1. α-cristobalite SiO2(101) with 4.9 single silanols per nm², etch step (*O)3Si(NH2) + HF(g) + H2O(g) → (*O)2SiF(NH2) + *OH + H2O(g) (HF breaking the Si-O back bond, with H2O as the proton's relay), 1.63 nm² cell: RPBE//r²SCAN+rVV10 (remark: r2SCAN+rVV10 missed its lab check on barriers; a better way to the gas may need less) overall barrier (largest rise from any state to a later one, desorption included) 1.58 eV